Computed values

Task: estimate the r²SCAN+rVV10 result for the reaction Cl* + H* → HCl(g) (recombinative desorption) at the two atoms of one dimer (Si-Cl and Si-H) on H-terminated Si0.5Ge0.5(001)-(2×1) apart from the reaction site, pseudomorphically strained to Si (−2.0%) (in-plane supercell area 2.36 nm²) (remark: one random arrangement of the alloy).
Answer: ZPE contribution to the reaction energy, taken to the separated products -0.08 eV